The band of the skeletal bend at C bonded to four Si (mixed with the C-Si stretch of SiH3 bonded to C; one mode per cell) at the reacting site after the step SiH4(g) → SiH3* + H* (at the two atoms of one dimer (bare Si and bare C)) on clean (2 × 1) Si(001) surface (cell area 2.4 nm²) was studied in PBEsol (remark: the product may have lower forms), where its harmonic wavenumber equals 723 cm-1.

Within rev-vdW-DF2, the band of the O-H stretch of hydrogen-bonded OH bonded to Si (the highest in wavenumber of 3 such; one mode per cell) at the reacting site after the step O-H* + SiMe3(NMe2) → O-SiMe2(NMe2)* + CH4 on OH-terminated amorphous SiO₂ (4.1 OH nm⁻²) (cell area 1.5 nm²) (remark: such values missed their lab check in r2SCAN+rVV10; one small patch, and a learned potential made the glass; the product may have lower forms) is found to have a harmonic wavenumber of 3255 cm-1.